Simulation summary

GaY₄S₃ (space group I4/mmm, No. 139) by DFT-r2SCAN => yttrium 4d density of states at the Fermi energy per eV per yttrium atom 0.36, gallium 4s density of states at the Fermi energy per eV per gallium atom 0.002, gallium 4p density of states at the Fermi energy per eV per gallium atom 0.19, sulfur 3p density of states at the Fermi energy per eV per sulfur atom 0.042
AuPd₂NiBa₆ (space group R3, No. 146) by DFT-r2SCAN => elastic constant C15 -1.2 GPa
VMn3Ru4 (space group Pmmm) by DFT-r2SCAN => EFG Vzz (V) 1.96 ×10²¹ V/m², asymmetry parameter of the electric field gradient at V 0.17, magnitude of e²qQ/h at the V site 2.47 MHz, frequency of the uppermost V NQR line 0.527 MHz
ZnNa₂SiTe₄ (space group I4̄2m, No. 121) by r2SCAN+rVV10 => centroid of the occupied Te 5p PDOS (E_VBM = 0) -2.05 eV
V₂La₅O₁₂ (space group C2, No. 5) by r2SCAN+U => me* along b 7.5 m_e, effective electron mass in the a direction 23 m_e
AgRh₂Ca₆ (space group Immm, No. 71) by DFT-r2SCAN => V/N 27.8 Å3/atom
POBr3 (space group Pnma) by r2SCAN+rVV10 => number of 3p electrons per phosphorus atom in filled states 1.7, centroid of the occupied P 3p PDOS (E_VBM = 0) -4.67 eV, number of 2p electrons per oxygen atom in filled states 4.9, centroid of the occupied O 2p PDOS (E_VBM = 0) -2.36 eV, number of 4p electrons per bromine atom in filled states 5.1, centroid of the occupied Br 4p PDOS (E_VBM = 0) -1.63 eV
Mn₄ZrB₂ (space group Cmmm, No. 65) by DFT-r2SCAN => EFG Vzz (Zr) -3.82 ×10²¹ V/m², asymmetry parameter of the electric field gradient at Zr 0.04, magnitude of e²qQ/h at the Zr site 16.3 MHz, frequency of the uppermost Zr NQR line 4.87 MHz, EFG Vzz (B) -0.26 ×10²¹ V/m², asymmetry parameter of the electric field gradient at B 0.27
MgSb4Se7 (space group C2/m) by DFT-HSE06 => calculated Eg (direct) 0.73 eV, calculated band gap with SOC 0.58 eV, calculated direct gap Eg,dir with spin-orbit coupling included 0.58 eV
C₁₂H₁₄Cl₂N₂Pd (space group P1̄, No. 2) by r2SCAN+rVV10 => Bader partial charge averaged over N sites -1.27 e, Bader partial charge averaged over H sites 0.08 e, Bader partial charge averaged over Pd sites 0.73 e, Bader partial charge averaged over C sites 0.15 e, Bader partial charge averaged over Cl sites -0.57 e
Cd2UF8 (space group I-42m) by r2SCAN+U => net spin moment 0.18 Bohr magnetons per atom
AlIn₅Zr₆ (space group Immm, No. 71) by DFT-r2SCAN (remark: metallic, and in good metals electrons carry most of the heat) => bulk-to-shear modulus ratio 1.78, longitudinal speed of sound 4.91 km s⁻¹, transverse acoustic velocity 2.78 km s⁻¹, Debye sound velocity vD 3.09 km s⁻¹, θ_Debye 331 K, minimum lattice thermal conductivity κ_min 0.75 W m⁻¹ K⁻¹
Mn₃Li₄O₇ (space group P1̄, No. 2) by r2SCAN+U => saturation magnetization 0.28 T
SnInCa₄N₂ (space group Amm2, No. 38) by DFT-r2SCAN => shear modulus 37.0 GPa, elastic modulus 90.0 GPa, Poisson ratio (ν) 0.21, crystallographic density Dx 4.03 g/cm3, bulk modulus (K) 51.8 GPa, universal anisotropy index A^U 0.41
GaSr₂Si₃ (space group Pmm2, No. 25) by DFT-r2SCAN => ħω_p (intraband, unscreened) 4.36 eV, smallest eigenvalue of the unscreened plasma frequency tensor 2.95 eV, lowest plasmon energy 1.96 eV, width Δ(ħω) of the transparency band above the plasmon 0.00 eV, solar absorptance of an opaque sample 48 %, luminous transmittance T_lum for a 10 nm thin film 53 %
ordered Hf₂In₀.₅Al₀.₅N (space group P6̄m2, No. 187) by DFT-r2SCAN => V/N 16.2 Å3/atom